When a (0 0 1)-oriented surface of Fr5HF4 (space group No. 87) (film 9.2 angstroms in thickness) is calculated with HISS, the computed bandgap energy is 3.55 eV.
We ran r²SCAN on a (100) film of SnAgNi2 (t_film ≈ 9 Å, surface ∥ parent {0001}_hex) and found that its work function φ is 4.67 eV.
When a sheet of SnH2F2 (space group P21) (1 layer) is calculated with rVV10, the energy of cleavage is 0.17 J/m2.
When a (111) film of TaH2 (thickness ≈ 10 Å) is calculated with HSE06, the work function φ is 4.05 eV.
When a sheet of BiSbSeTe2 (space group No. 8) (1-layer slab) is calculated with HSE06+D3(BJ), the computed lowest direct band-gap energy E_dir is 1.273 eV and the harmonic average of the effective mass of holes over crystal directions is 0.283 mₑ.
We ran MACE-MPA-0 (machine-learned potential) on the neutral point defect Va_Se (site 2 of 4) in Cd3Mg2SSe4 (space group No. 8) (30-atom cell, μ_i = μ_i(pure element)) and found that its defect formation enthalpy ΔH_f is 2.58 eV.
We ran PBEsol on In4AuRh (space group No. 123) and found that its mean atomic volume is 21.9 Å^3/atom.
When Si substituting for As in gray As (space group R-3m) (1 in 54) is calculated with r²SCAN+D3(BJ) (remark: doubtful), the substitution energy is 0.04 eV.
When the point defect Cl_O (site 2 of 6) in Ti4La3SrO12 (space group No. 25) (1 out of 24) is calculated with HSE06, the density of electronic states g(E) within roughly 0.4 eV on either side of the Fermi level is 0.296 states/eV per atom.
When the neutral point defect Va_P in Ba4PBiO (space group No. 107) (35 atoms per supercell) is calculated with HSE06, the computed largest spacing between adjacent energy levels near the Fermi level is 0.314 eV, the cell spin magnetic moment is 1 μ_B and the maximum local spin moment is 0.013 μ_B.
We ran HSE06 on Zr3Sn2Se8 (space group No. 12) and found that its cell parameter a is 14.88 Å, its lattice parameter b is 7.766 Å, its cell parameter along the c axis is 6.761 Å, its density ρ is 5.080 g/cm^3, its average nearest-neighbour interatomic distance is 2.665 Å and its lattice angle β of the conventional cell is 106.9 deg.
We ran PBEsol on P substituting for O in wurtzite BeO (space group P63mc) (1 in 36) and found that its cell spin magnetic moment is 1 μ_B and its maximum local spin moment is 0.287 μ_B.
When the (110) surface of MgNiSi (space group Pnma) (10.1 Å film) is calculated with r²SCAN+rVV10, the density of electronic states g(E) within roughly 0.2 eV on either side of the Fermi level is 0.447 states/eV per atom.
We ran r²SCAN+D3(BJ) on the neutral point defect Al_Si in Al3Ca4Si (space group No. 25) (32-atom cell, μ_i = μ_i(pure element)) and found that its defect formation enthalpy ΔH_f is 0.96 eV.
When GaAl3Li4Se8 (space group No. 119) is calculated with r²SCAN, the mean atomic volume is 22.9 Å^3/atom.
When BeZn5S3Se3 (space group Cm) is calculated with r²SCAN, the computed largest spacing between adjacent energy levels near the Fermi level is 2.416 eV and the computed energy of the lowest unoccupied state relative to the highest occupied state is 2.416 eV.
When a (11-20)-oriented surface of Nb3ZrC3 (space group No. 160) (film 7.9 angstroms in thickness) is calculated with r²SCAN+SOC (remark: doubtful: it includes the strain energy of another functional's geometry), the specific surface energy is 2.95 J/m2.
We ran r²SCAN on the neutral point defect Va_Ta in NiCo2Ta (space group No. 123) (32 atoms per supercell) and found that its average nearest-neighbor outward relaxation at the defect site is -0.056 Å and its maximum change in position of a host atom is 0.076 Å.
We ran HISS on the point defect Hf_Ti (14-fold site) in AlInCu2Pt2Ti2 (space group No. 115) (1 out of 8) and found that its density of electronic states g(E) within roughly 0.4 eV on either side of the Fermi level is 0.242 states/eV per atom.
We ran LDA on ScCoZn (space group P31m) and found that its density of electronic states g(E) within roughly 0.4 eV on either side of the Fermi level is 0.752 states/eV per atom.
We ran r²SCAN on NbZrCAs (space group No. 164) and found that its density of electronic states g(E) within roughly 0.4 eV on either side of the Fermi level is 0.220 states/eV per atom.
When the point defect Ge_Al (next to 8 Al and 4 Mo) in Al12Mo2TiTa (space group No. 69) (1 out of 24) is calculated with r²SCAN, the substitution energy is 1.25 eV.
We ran r²SCAN+SOC on a (1 0 0)-oriented surface of Sn5As4P (space group No. 139) (film 8.0 angstroms in thickness) (remark: doubtful) and found that its density of electronic states g(E) within roughly 0.2 eV on either side of the Fermi level is 0.401 states/eV per atom.
We ran HISS on Fe substituting for Ni in TiRh2Ni (space group P4/mmm) (1 in 8) (remark: doubtful: it relaxed to a cell whose proportions differ from the given one's by over 8%) and found that its density of electronic states g(E) within roughly 0.4 eV on either side of the Fermi level is 0.260 states/eV per atom, its spin polarization P close to the Fermi level is -33.35 %, its cell spin magnetic moment is 15.8 μ_B and its maximum local spin moment is 3.781 μ_B.
When NaZr2AsTe2 (space group R-3m) is calculated with PBEsol, the mean atomic volume is 24.5 Å^3/atom.
We ran HSE06 on FePd5 (space group Cmmm) and found that its computed bandgap energy is 0.00 eV.
When a (0 0 1)-oriented surface of Ni6PdCo2 (space group No. 12) (film 7.1 angstroms in thickness) is calculated with r²SCAN+SOC, the magnetization M is 0.99 μB per atom.
When SnZnKCs (space group No. 40) is calculated with PBEsol, the ΔE_f is -0.16 eV/atom.
When the point defect Ca_Ta in Ta2ZnO6 (space group No. 136) (1 out of 8) is calculated with HSE06, the computed largest spacing between adjacent energy levels near the Fermi level is 2.278 eV, the computed energy of the lowest unoccupied state relative to the highest occupied state is 0.000 eV, the cell spin magnetic moment is 2.988 μ_B and the maximum local spin moment is 0.450 μ_B. In experiments on undoped Ta2ZnO6 (Pbcn), the band gap is 4.36 eV.
We ran HSE06 on C substituting for N in Ga4NP2As (space group Cm) (1 in 4) and found that its computed largest spacing between adjacent energy levels near the Fermi level is 0.428 eV and its computed energy of the lowest unoccupied state relative to the highest occupied state is 0.000 eV.
We ran PET-OMat-S+D3(BJ) (machine-learned potential) on Al8PAs3Sb4 (space group R3m) and found that its bulk modulus B_0 is 63 GPa.
When the neutral point defect H_i in Sn3Mg4Ge3O16 (space group No. 156) (26-atom cell, μ_i = μ_i(pure element)) is calculated with r²SCAN+D3(BJ)-ATM, the defect formation enthalpy ΔH_f is 1.19 eV.